Computed values

| Crystal | Space group | Functional | Bulk modulus [GPa] | observed |
|---|---|---|---|---|
| AlB2-type ZrB2 | P6/mmm | r2SCAN | 243 | bulk modulus = 215 GPa (AlB2 type) |
| Sb2Se2S | R-3m | r2SCAN+D4 | 33 | - |
| In4Te3S2 | C2/m | r2SCAN+rVV10 | 45 | - |
| Ag2GeTe3 | Imm2 | r2SCAN+rVV10 | 47 | - |
| Sc5Si2Te | Cmcm | r2SCAN+rVV10 | 88 | - |
| AgTiF6 | P-1 | r2SCAN+U | 20 | - |
| A15 Zr3Au | - | r2SCAN+rVV10 | 128 | - |
| Sr4Ag3Zn | Pmm2 | r2SCAN | 29 | - |
| Be2SnSiP4 | I-4 | r2SCAN+rVV10 | 90 | - |
| NiAu2GeO4 | P2/c | r2SCAN+U | 173 | - |
| Lu2Si2O7 | C2/m | r2SCAN | 160 | - |
| BiInS4 | P2/m | r2SCAN+rVV10 | 38 | - |
| TiMo7 | P4/mmm | r2SCAN | 252 | - |
| In4PbBi3 | I4/mcm | r2SCAN+rVV10 | 46 | - |
| NdCoAl4 | Pmma | r2SCAN | 98 | - |
| ordered Mg0.75Zn0.25O | Pm-3m | r2SCAN | 173 | - |
| BaB6 | Pm-3m | r2SCAN+rVV10 | 152 | - |
| Pd25Ge9 | P-3 | r2SCAN+rVV10 | 180 | - |
| V3CrC | C2/m | r2SCAN | 183 | - |
| PbBrF | P4/nmm | r2SCAN | 38 | - |
| Bi2TeS2 | Pnma | r2SCAN+rVV10 | 22 | - |
| BaMn2As2 | P-3m1 | r2SCAN | 53 | - |
| ordered In0.75Al0.25P | P-43m | r2SCAN | 74 | - |
| MgHgSeS | P3m1 | r2SCAN+rVV10 | 56 | - |